DFT results

Calculations on Si3Ge2Sn (space group Cm) with PET-OMat-S (machine-learned potential) yield a volume of 23.7 Å³/atom.

With DFT-PBEsol, we obtain for NiPd5InSn (space group Amm2) a volume of 15.2 Å³/atom.